Calculations on SrMnGa2O6 in P21/c with r2SCAN+U yield a V/N of 13 Å³/atom.
Calculations on WSeF2 in Pccn with r2SCAN+U+rVV10 yield a V/N of 17 Å³/atom.
Calculations on GaFe2Y2Ge3 in Amm2 with DFT (r2SCAN) yield a V/N of 18 Å³/atom.
With DFT (r2SCAN), we obtain for BiGdO3 in P63cm a V/N of 16 Å³/atom.
Calculations on SnBi2Se4 in R-3m with r2SCAN+rVV10 yield a V/N of 28 Å³/atom.
With r2SCAN+rVV10, we obtain for wurtzite MgSe in P63mc (spin polarization neglected) a V/N of 26 Å³/atom.
With DFT (r2SCAN), we obtain for Au2Ta2Ge in P4/m a V/N of 17 Å³/atom.
With r2SCAN+rVV10, we obtain for Sn2Au2O3 in P4/nmm a V/N of 14 Å³/atom.